amorphous In-Ga-Zn oxide (In:Ga:Zn = 1:3:6), O atom (bonded to 1 In, 1 Ga and 1 Zn; 2.95 Å from the defect) at an O vacancy (charge 0; the missing O was bonded to 1 Ga and 3 Zn; nearest metals Zn at 1.5 Å, Ga at 1.6 Å, Zn at 2.0 Å, Zn at 2.7 Å and Zn at 3.5 Å) by r2SCAN meta-GGA (remark: such values missed their lab check; a learned potential made the glass) -> ¹⁷O QCC (C_Q) 5.50 MHz, EFG asymmetry parameter η 0.48
rock-salt MgO, F–H complex (F_O–Hᵢ), charge +1, spin 1/2, about C3v symmetry, nucleus: H with 4 Mg at 1.89 to 2.00 Å, 3 O at 1.92 to 1.93 Å and 1 F at 1.98 Å, part of the defect and with the most spin by PBEsol on HSE06 geometries (remark: this charge is never the stable one) -> isotropic hyperfine constant a of the ¹H nucleus 981 MHz, ¹H dipolar hyperfine coupling T (A∥ = a_iso + 2T) 0.30 MHz, site spin magnetisation (Voronoi-cell integration) 0.458 electrons
interstitial F in the Mo(111) subsurface, fluorine overlayer of 5.8 atoms/nm² (3 per cell), most loosely bound atom at its most stable interstitial site 2.15–4.3 Å deep, others left adsorbed by rev-vdW-DF2 -> height of F relative to the top atomic plane of the clean surface -3.66 Å, distance between F and the closest Mo atom 2.04 Å, d(F–F) to the nearest other atom of the adlayer 5.86 Å, Bader effective charge of F -0.81 e
In-Ga-Zn oxide (amorphous, 1:3:2 metal atomic ratio), Ga atom (bonded to 5 O at 1.86 to 2.02 Å), no defects, quench #6 by HSE06 on r2SCAN geometries (remark: such values missed their lab check; a learned potential made the glass) -> nuclear quadrupole coupling constant C_Q of ⁷¹Ga -8.0 MHz
Ni_6 cluster on β-Si₃N₄(101̄0) with 4.5 NH₂ and 4.5 NH groups per nm², most stable structure located, not reacted with the substrate by rev-vdW-DF2 (remark: the same calculation in r2SCAN+rVV10 missed its lab check; may include a change of the surface itself; an atom lies within the surface; rests on an intact structure that is metastable against reacting with the surface) -> binding energy of one atom to the rest of the adsorbed cluster, relative to an isolated adatom (positive if bound) 1.09 eV
cubic AlAs, Si–Si complex (SiAl–SiAl), charge-state-specific ground-state geometry by DD-r2SCAN (remark: the pair may not be bound; not checked against measurements) -> charge-state +2 relaxation volume, Fermi level pinned to the valence band edge -7.6 Å^3, relaxation volume for q = +2, E_F at the CBM -13.4 Å^3, biaxial strain coefficient of the defect formation energy ((001) plane, tensile positive), lowest value over all orientations, charge state +2, Fermi energy at the valence-band edge 37 meV/%, (dE_f/dε_∥)_max over orientations, (001) biaxial strain, tension positive, q = +2, E_F = E_VBM 43 meV/%, dE_f/dε for uniaxial stress ∥ [110] (ε > 0 in tension, q = +2, E_F = E_VBM, min. over orientations) 18 meV/%, strain coefficient of the formation energy (tension positive) for uniaxial loading along [110] with free lateral relaxation, most positive over orientations, charge +2, Fermi level at E_V 23 meV/%
saddle-point geometry for N migrating into the Si-terminated tetragonal WSi₂(112) surface, N overlayer of 4.8 nm⁻² (4/cell), least-bound adatom between its lowest-energy sites at depth ≤ 2.15 Å and at 2.15–4.3 Å, the rest remaining on the surface by rev-vdW-DF2 -> height of N relative to the top atomic plane of the clean surface -2.94 Å, distance between N and the closest Si atom 1.80 Å, distance between N and the closest W atom 1.99 Å, d(N–N) to the nearest other atom of the adlayer 4.25 Å, Bader effective charge of N -2.08 e
AlN(10-10), with one NH2 on each top Al and one H on each top N, etch step *NH + HI(g) → I (held as an anion, near the surface but with no covalent bond to it) + *NH-H (HI splitting its H-I bond), 0.93 nm² cell by r2SCAN+rVV10 (remark: not checked against measurements; other bonds change too) -> product energy minus the sum of the isolated reactant energies -1.69 eV
amorphous In-Ga oxide (In:Ga = 2:1), In atom (bonded to 6 O; 3.89 Å from the defect) at an O vacancy holding one H (charge +1; as H on metal; the missing O was bonded to 4 In; nearest metals In at 2.2 Å, In at 2.2 Å, In at 2.4 Å, In at 2.6 Å and In at 3.6 Å) by HSE06 on r2SCAN geometries (remark: such values missed their lab check, which had only other elements; a learned potential made the glass) -> C_Q(¹¹⁵In) -122 MHz
C (Fd-3m), Sn on C's site next to interstitial H, net spin 0 μB at charge +1 and 1 μB at charge 0 by HISS (remark: the pair isn't bound at some charges; other motions may carry the capture; the carrier moves to other atoms on the way, and a lower barrier may exist; one vibration describes it poorly; such barriers missed their lab check, and real ones can be far lower) -> activation barrier for capture of an electron at charge +1, Marcus model 0.49 eV
hydroxyl-terminated α-Al₂O₃(0001) (15.3 μ-OH/nm²), band of the rock of CH3 bonded to N (mixed with the bend of OH bonded to two Al; antisymmetric N-C stretch of CH3 bonded to N; the 2nd highest in wavenumber of 3 such; 2 modes per cell) at the reacting site after the step O-H* + SiMe2(NMe2)2 → O-SiMe2(NMe2)* + HNMe2, cell covering 1.4 square nanometres by GGA-PBEsol (remark: such values missed their lab check in r2SCAN+rVV10; the product may have lower forms) -> intensity-weighted mean harmonic frequency 1156 cm^-1
amorphous In-Zn oxide (In:Zn = 5:1), In atom (bonded to 5 O at 2.07 to 2.29 Å), defect-free, quenched sample 4 by HSE06 on r2SCAN geometries (remark: such values missed their lab check, which had only other elements; a learned potential made the glass; the sign means little, as η is near 1) -> C_Q(¹¹⁵In) -144 MHz